Calculated properties

* ordered GaSb0.125P0.875 [F-43m, no. 216], temperature: 300, mass of: Sb, mass: 31.0: Boltzmann equation in r2SCAN, with Sb's mass set to 31 Tr(κ_ph)/3 at room temperature from the phonon Boltzmann equation at the r2SCAN level, with one atomic species assigned a different mass 55.80 W/(m K), maximum directional κ_L at room temperature from the r2SCAN phonon Boltzmann transport equation with one element's mass modified 55.80 W/(m K), κ_lat along the lowest-conductivity axis (T = 300 K, BTE, r²SCAN, mass of one atomic species changed) 55.80 W/(m K), ratio of maximum to minimum directional lattice thermal conductivity at room temperature from the Boltzmann transport equation with r2SCAN and an altered atomic mass for one element 1.00, orientationally averaged lattice thermal conductivity κ_l at room temperature with monoisotopic elements and mass substitution on one species (Peierls–Boltzmann equation, r2SCAN) 59.19 W/(m K), average frequency-normalised phonon broadening at room temperature from Boltzmann transport in r2SCAN with a modified mass for one element 0.61 %
* Be2ZnTe3 [Cc, no. 9], temperature: 300, mass of: Zn, mass: 47.4: Boltzmann equation in r2SCAN, with Zn's mass set to 47.4 Tr(κ_ph)/3 at room temperature from the phonon Boltzmann equation at the r2SCAN level, with one atomic species assigned a different mass 22.02 W/(m K), maximum directional κ_L at room temperature from the r2SCAN phonon Boltzmann transport equation with one element's mass modified 23.49 W/(m K), κ_lat along the lowest-conductivity axis (T = 300 K, BTE, r²SCAN, mass of one atomic species changed) 20.35 W/(m K), ratio of maximum to minimum directional lattice thermal conductivity at room temperature from the Boltzmann transport equation with r2SCAN and an altered atomic mass for one element 1.15, orientationally averaged lattice thermal conductivity κ_l at room temperature with monoisotopic elements and mass substitution on one species (Peierls–Boltzmann equation, r2SCAN) 24.36 W/(m K), average frequency-normalised phonon broadening at room temperature from Boltzmann transport in r2SCAN with a modified mass for one element 0.50 %
* defect chalcopyrite mercury gallium telluride, temperature: 300, mass of: Hg, mass: 65.4: Boltzmann equation in r2SCAN, with Hg's mass set to 65.4 Tr(κ_ph)/3 at room temperature from the phonon Boltzmann equation at the r2SCAN level, with one atomic species assigned a different mass 2.99 W/(m K), maximum directional κ_L at room temperature from the r2SCAN phonon Boltzmann transport equation with one element's mass modified 3.35 W/(m K), κ_lat along the lowest-conductivity axis (T = 300 K, BTE, r²SCAN, mass of one atomic species changed) 2.81 W/(m K), ratio of maximum to minimum directional lattice thermal conductivity at room temperature from the Boltzmann transport equation with r2SCAN and an altered atomic mass for one element 1.19, orientationally averaged lattice thermal conductivity κ_l at room temperature with monoisotopic elements and mass substitution on one species (Peierls–Boltzmann equation, r2SCAN) 3.03 W/(m K), average frequency-normalised phonon broadening at room temperature from Boltzmann transport in r2SCAN with a modified mass for one element 1.50 %
* Be4CdTe5 [I-4, no. 82], temperature: 300, mass of: Cd, mass: 24.3: Boltzmann equation in r2SCAN+rVV10, with Cd's mass set to 24.3 Tr(κ_ph)/3 at room temperature from the phonon Boltzmann equation at the r2SCAN level, with one atomic species assigned a different mass 22.62 W/(m K), maximum directional κ_L at room temperature from the r2SCAN phonon Boltzmann transport equation with one element's mass modified 22.78 W/(m K), κ_lat along the lowest-conductivity axis (T = 300 K, BTE, r²SCAN, mass of one atomic species changed) 22.29 W/(m K), ratio of maximum to minimum directional lattice thermal conductivity at room temperature from the Boltzmann transport equation with r2SCAN and an altered atomic mass for one element 1.02, orientationally averaged lattice thermal conductivity κ_l at room temperature with monoisotopic elements and mass substitution on one species (Peierls–Boltzmann equation, r2SCAN) 29.02 W/(m K), average frequency-normalised phonon broadening at room temperature from Boltzmann transport in r2SCAN with a modified mass for one element 0.47 %
* γ-germanium telluride [Pnma, no. 62], temperature: 300, mass of: Ge, mass: 118.7: Boltzmann equation in r2SCAN+rVV10, with Ge's mass set to 118.7 Tr(κ_ph)/3 at room temperature from the phonon Boltzmann equation at the r2SCAN level, with one atomic species assigned a different mass 2.71 W/(m K), maximum directional κ_L at room temperature from the r2SCAN phonon Boltzmann transport equation with one element's mass modified 5.16 W/(m K), κ_lat along the lowest-conductivity axis (T = 300 K, BTE, r²SCAN, mass of one atomic species changed) 0.79 W/(m K), ratio of maximum to minimum directional lattice thermal conductivity at room temperature from the Boltzmann transport equation with r2SCAN and an altered atomic mass for one element 6.50, orientationally averaged lattice thermal conductivity κ_l at room temperature with monoisotopic elements and mass substitution on one species (Peierls–Boltzmann equation, r2SCAN) 2.83 W/(m K), average frequency-normalised phonon broadening at room temperature from Boltzmann transport in r2SCAN with a modified mass for one element 1.10 %
* BaTe2O6 [Cmcm, no. 63], temperature: 300, mass of: Ba, mass: 24.0: Boltzmann equation in r2SCAN, with Ba's mass set to 24 Tr(κ_ph)/3 at room temperature from the phonon Boltzmann equation at the r2SCAN level, with one atomic species assigned a different mass 2.38 W/(m K), maximum directional κ_L at room temperature from the r2SCAN phonon Boltzmann transport equation with one element's mass modified 3.60 W/(m K), κ_lat along the lowest-conductivity axis (T = 300 K, BTE, r²SCAN, mass of one atomic species changed) 0.86 W/(m K), ratio of maximum to minimum directional lattice thermal conductivity at room temperature from the Boltzmann transport equation with r2SCAN and an altered atomic mass for one element 4.18, orientationally averaged lattice thermal conductivity κ_l at room temperature with monoisotopic elements and mass substitution on one species (Peierls–Boltzmann equation, r2SCAN) 2.39 W/(m K), average frequency-normalised phonon broadening at room temperature from Boltzmann transport in r2SCAN with a modified mass for one element 3.92 %
* Ti3Ca2O8 [C2/m, no. 12], temperature: 300, mass of: Ti, mass: 118.7: Boltzmann equation in r2SCAN, with Ti's mass set to 118.7 Tr(κ_ph)/3 at room temperature from the phonon Boltzmann equation at the r2SCAN level, with one atomic species assigned a different mass 2.71 W/(m K), maximum directional κ_L at room temperature from the r2SCAN phonon Boltzmann transport equation with one element's mass modified 3.21 W/(m K), κ_lat along the lowest-conductivity axis (T = 300 K, BTE, r²SCAN, mass of one atomic species changed) 2.29 W/(m K), ratio of maximum to minimum directional lattice thermal conductivity at room temperature from the Boltzmann transport equation with r2SCAN and an altered atomic mass for one element 1.40, orientationally averaged lattice thermal conductivity κ_l at room temperature with monoisotopic elements and mass substitution on one species (Peierls–Boltzmann equation, r2SCAN) 2.72 W/(m K), average frequency-normalised phonon broadening at room temperature from Boltzmann transport in r2SCAN with a modified mass for one element 6.19 %
* half-Heusler IrZrSb, temperature: 300, mass of: Sb, mass: 74.9: Boltzmann equation in r2SCAN, with Sb's mass set to 74.9 Tr(κ_ph)/3 at room temperature from the phonon Boltzmann equation at the r2SCAN level, with one atomic species assigned a different mass 21.33 W/(m K), maximum directional κ_L at room temperature from the r2SCAN phonon Boltzmann transport equation with one element's mass modified 21.33 W/(m K), κ_lat along the lowest-conductivity axis (T = 300 K, BTE, r²SCAN, mass of one atomic species changed) 21.33 W/(m K), ratio of maximum to minimum directional lattice thermal conductivity at room temperature from the Boltzmann transport equation with r2SCAN and an altered atomic mass for one element 1.00, orientationally averaged lattice thermal conductivity κ_l at room temperature with monoisotopic elements and mass substitution on one species (Peierls–Boltzmann equation, r2SCAN) 22.37 W/(m K), average frequency-normalised phonon broadening at room temperature from Boltzmann transport in r2SCAN with a modified mass for one element 0.33 %
* La3GaTe2 [Fddd], temperature: 300, mass of: Ga, mass: 300.0: Boltzmann equation in r2SCAN, with Ga's mass set to 300 (remark: without scattering by electrons; metallic, and in good metals electrons carry most of the heat; the lattice part leaves out scattering by electrons, so may be too high) Tr(κ_ph)/3 at room temperature from the phonon Boltzmann equation at the r2SCAN level, with one atomic species assigned a different mass 3.72 W/(m K), maximum directional κ_L at room temperature from the r2SCAN phonon Boltzmann transport equation with one element's mass modified 4.38 W/(m K), κ_lat along the lowest-conductivity axis (T = 300 K, BTE, r²SCAN, mass of one atomic species changed) 3.11 W/(m K), ratio of maximum to minimum directional lattice thermal conductivity at room temperature from the Boltzmann transport equation with r2SCAN and an altered atomic mass for one element 1.41, orientationally averaged lattice thermal conductivity κ_l at room temperature with monoisotopic elements and mass substitution on one species (Peierls–Boltzmann equation, r2SCAN) 3.79 W/(m K), a-axis lattice thermal conductivity κ_lat at room temperature with mass substitution on one element (r2SCAN, phonon BTE) 3.68 W/(m K)
* Be2MgSe3 [Cc, no. 9], temperature: 300, mass of: Mg, mass: 9.0: Boltzmann equation in r2SCAN+rVV10, with Mg's mass set to 9 Tr(κ_ph)/3 at room temperature from the phonon Boltzmann equation at the r2SCAN level, with one atomic species assigned a different mass 22.65 W/(m K), maximum directional κ_L at room temperature from the r2SCAN phonon Boltzmann transport equation with one element's mass modified 23.62 W/(m K), κ_lat along the lowest-conductivity axis (T = 300 K, BTE, r²SCAN, mass of one atomic species changed) 21.93 W/(m K), ratio of maximum to minimum directional lattice thermal conductivity at room temperature from the Boltzmann transport equation with r2SCAN and an altered atomic mass for one element 1.08, orientationally averaged lattice thermal conductivity κ_l at room temperature with monoisotopic elements and mass substitution on one species (Peierls–Boltzmann equation, r2SCAN) 27.49 W/(m K), average frequency-normalised phonon broadening at room temperature from Boltzmann transport in r2SCAN with a modified mass for one element 0.50 %
* orthorhombic lithium thiogallate, temperature: 300, mass of: Li, mass: 63.5: Boltzmann equation in r2SCAN, with Li's mass set to 63.5 Tr(κ_ph)/3 at room temperature from the phonon Boltzmann equation at the r2SCAN level, with one atomic species assigned a different mass 6.37 W/(m K), maximum directional κ_L at room temperature from the r2SCAN phonon Boltzmann transport equation with one element's mass modified 6.89 W/(m K), κ_lat along the lowest-conductivity axis (T = 300 K, BTE, r²SCAN, mass of one atomic species changed) 6.03 W/(m K), ratio of maximum to minimum directional lattice thermal conductivity at room temperature from the Boltzmann transport equation with r2SCAN and an altered atomic mass for one element 1.14, orientationally averaged lattice thermal conductivity κ_l at room temperature with monoisotopic elements and mass substitution on one species (Peierls–Boltzmann equation, r2SCAN) 6.55 W/(m K), average frequency-normalised phonon broadening at room temperature from Boltzmann transport in r2SCAN with a modified mass for one element 1.53 %
* Zn2HgMgSe4 [I-42m, no. 121], temperature: 300, mass of: Hg, mass: 112.4: Boltzmann equation in r2SCAN+rVV10, with Hg's mass set to 112.4 Tr(κ_ph)/3 at room temperature from the phonon Boltzmann equation at the r2SCAN level, with one atomic species assigned a different mass 2.97 W/(m K), maximum directional κ_L at room temperature from the r2SCAN phonon Boltzmann transport equation with one element's mass modified 3.22 W/(m K), κ_lat along the lowest-conductivity axis (T = 300 K, BTE, r²SCAN, mass of one atomic species changed) 2.47 W/(m K), ratio of maximum to minimum directional lattice thermal conductivity at room temperature from the Boltzmann transport equation with r2SCAN and an altered atomic mass for one element 1.30, orientationally averaged lattice thermal conductivity κ_l at room temperature with monoisotopic elements and mass substitution on one species (Peierls–Boltzmann equation, r2SCAN) 3.03 W/(m K), average frequency-normalised phonon broadening at room temperature from Boltzmann transport in r2SCAN with a modified mass for one element 2.06 %